DFT results

| Crystal | System | Theory | Remark | NQCC C_Q for Ga-71 [MHz] |
|---|---|---|---|---|
| amorphous InGaZnO4 of low density (5.53 g/cm³) | Ga atom (bonded to 4 O; 3.05 Å from the defect) at an O vacancy (charge +2; the missing O was bonded to 3 Ga and 1 Zn; nearest metals Ga at 2.1 Å, Zn at 2.3 Å, Ga at 2.4 Å, Ga at 2.4 Å and Ga at 3.1 Å) | LAK on r²SCAN geometries | such values missed their lab check; a learned potential made the glass | 15.4 |